First-principles data

rev-vdW-DF2 predicts that adsorbed SiH3Cl on the Si-terminated (111) surface of C54-phase TiSi2 at a C6H6 precoverage of 1.7 nm⁻² (surface cell area 1.82 nm²) (remark: a pose with a barely broken bond is lower; an adsorbed state may be short-lived) has a shortest bond from adsorbate Si to surface Si of 2.74 Å, a shortest bond from adsorbate Si to surface Ti of 2.77 Å, a shortest bond from adsorbate H to surface Ti of 1.82 Å, a longest Si-H bond length within the adsorbate of 1.65 Å and a Si-Cl bond length within the adsorbate of 2.15 Å.
PBEsol + Kubo-Greenwood gives disorder due to antisite defects in orthorhombic Co2Si (Pnma) (LRO parameter S = 0.51 (S = 1 ordered, S = 0 random), ferromagnetic starting moments, static lattice, direction-averaged) (remark: not checked against measurements; may be somewhat high, as the method gives the perfect crystal a resistivity too; unreliable and perhaps mostly an artifact, as the method gives even the perfect crystal a sizable resistivity; the host has few or slow carriers, so it may be off severalfold; any ferromagnetism of this host is weak, and may not be real; a cell changed shape, which a film might not allow) a residual resistivity of one spin channel alone (spin parallel to the starting moments) of 230 μΩ cm and a residual resistivity of one spin channel alone (spin antiparallel to the starting moments) of 310 μΩ cm.
r2SCAN+rVV10 gives the band of the skeletal bend at N bonded to two C and two Ru (mixed with the antisymmetric Ru-N stretch of N bonded to two C and two Ru; the 2nd highest in wavenumber of 3 such; one mode per cell) at the reacting site after the step Ti(NMe2)4 → Ti(NMe2)3* + NMe2* on Ru(0001), with a quarter layer of O in hcp hollows (2×2) (1.0 nm² cell) (remark: not checked against measurements; the product may have lower forms) an infrared intensity (per cell, field normal to the surface) of 0.1 km/mol.
DFT (r2SCAN) predicts that an O atom (neighbours Zn at 2.10 Å (which has 5 O), In at 2.19 Å (5 O), In at 2.21 Å (5 O), In at 2.48 Å (6 O), In at 2.53 Å (6 O)) in amorphous InGaZnO_x (In/Ga/Zn molar ratio 2/1/3) (defect-free, melt-quenched sample 7) (remark: not checked against measurements; a learned potential made the glass) has an initial-state O 1s binding-energy shift (relative to its element's mean in the defect-free film) of 0.20 eV.
RPBE predicts that Zr impurity at the Σ9 (221)[1-10] symmetric tilt grain boundary in face-centered cubic Rh (one segregated atom for every 0.87 nm² of boundary) (remark: only its sign in r2SCAN was checked against measurements) has a Rice-Wang change in the work of separation per solute atom (negative if embrittling) (solute left where the cleavage finds it) of 0.09 eV.
r2SCAN+rVV10 gives InMe3 adsorbed on hydroxylated monoclinic ZrO2(-111), with 2.3 terminal OH, 2.3 bridging OH and 2.3 H2O per nm² (0.75 intact molecules per nm²) (remark: a bond of the surface opens) a net Bader charge on the adsorbate of -0.01 e and a vacuum level shift on adsorption of 0.07 eV.
DFT (r2SCAN) gives an O atom (bonded to 2 Ga and 2 Zn; 2.92 Å from the defect) at an O vacancy (charge +2; the missing O was bonded to 2 Ga and 1 Zn; nearest metals Zn at 2.2 Å, Ga at 2.9 Å, Ga at 3.4 Å, Ga at 3.4 Å and Zn at 3.4 Å) in Ga-Zn-O in the amorphous phase (Ga:Zn at. ratio 2:1) (remark: not checked against measurements; a learned potential made the glass; includes a lasting rearrangement of the glass; without the cell's charged background, about 0.2 eV higher per unit of positive charge; with the core hole its sign may differ) an initial-state O 1s binding-energy shift (relative to its element's mean in the defect-free film) of 1.27 eV and an initial-state O 1s binding-energy shift (relative to the same atom without the defect) of 0.25 eV.
binary-encounter-Bethe (BEB) theory on G0W0 levels//ωB97X-D3(BJ) gives gaseous acac (name: the neutral radical of the acetylacetonato ligand) (remark: not checked against measurements) a total electron-impact ionization cross section at 100 eV of 14.7 Å², a total electron-impact ionization cross section at 200 eV of 12.1 Å², a total electron-impact ionization cross section at 500 eV of 7.28 Å² and a total electron-impact ionization cross section at 1000 eV of 4.46 Å².